{"compound": "Ca₂TeSe", "space_group": "#99", "system": "P4mm chemical order, 33% hetero-pairs", "method": "PBEsol", "total-energy difference E − E(ordered P4/nmm) [meV atom⁻¹]": 5.019}